Computed values

When an isolated Os⁰–Ir⁰ atom pair (energetically most favorable electronic state identified) is calculated with scalar-relativistic r2SCAN, the energy of the next electron configuration found above the lowest at 0.45 Å separation is 0.15 eV, the energy of the next electron configuration found above the lowest at 0.6 Å separation is 0.56 eV, the energy of the next electron configuration found above the lowest at 0.7 Å separation is 0.52 eV, the energy of the next electron configuration found above the lowest at 0.8 Å separation is 0.62 eV, the energy of the next electron configuration found above the lowest at 0.9 Å separation is 0.69 eV and the energy of the next electron configuration found above the lowest at 1 Å separation is 0.44 eV.